DFT (r2SCAN) run on RbCuSe in I4/mmm, tetragonal finished: calculated minimum direct band gap = 1.478 eV
r2SCAN50 run on Pb2O3 in P21/c, monoclinic finished: calculated minimum direct band gap = 4.718 eV